DFT results

Compound; Symmetry; Theory; Result; experiment
intermetallic CaNi5Ga7; Imm2; r²SCAN; "lightness in the CIE L*a*b* color space 76; colour parameter a* 4; b* (CIELAB color) 3; chroma (C*ab) 5"; -
Cs6SF4; Cmcm; r2SCAN+rVV10; electron band mass 0.49 m0; -
YIrCu4; F-43m; r²SCAN; "Y-site Vzz 0.00 ×10²¹ V/m²; Ir-site Vzz 0.00 ×10²¹ V/m²; Cu-site Vzz -0.75 ×10²¹ V/m²; (Vxx − Vyy)/Vzz at the Cu site 0.00; absolute value of the nuclear quadrupole coupling constant of copper 4.01 MHz; highest NQR transition frequency for Cu 2.00 MHz"; -
Rb3CeAc2Te6 (rubidium cerium actinium telluride); C2/m; r2SCAN+rVV10; "separation of the two highest valence bands in the VBM spin channel 0.82 eV; energy separation between the spin-up and spin-down valence-band maxima 0.79 eV"; -
silver arsenate (Ag3AsO4); C2/c; r²SCAN; "number of electrons in occupied 2p states per O atom 5.0; occupied O 2p band center relative to the valence band maximum -4.14 eV"; -
intermetallic YV2Fe10; Immm; r²SCAN; "saturation magnetisation μ_0M_s 1.32 T; degree of spin polarisation at the Fermi energy -24 %"; YV2Fe10 (ThMn12 type, I4/mmm): saturation moment per atom 1.093 μB (293 K)
Cs2HfI2Br4; I4/mmm; r2SCAN with spin–orbit coupling; r2SCAN band gap with spin-orbit coupling 2.67 eV; -
LuIrGe (lutetium iridium germanide); Pnma; r²SCAN; mean imaginary dielectric constant ε₂ due to interband transitions at wavelengths of 800 to 2500 nm 22; -